orthorhombic ordered W0.5Mo0.5 (010) [#65] (4.5 Å thick film) was studied in DFT-PBE, where its E_surf equals 2.92 J/m2.